First-principles data

## Ca₂EuPb₃Sn in C2/c
MACE-MPA-0 (machine-learned potential) results
mean atomic volume: 32.8 A^3/atom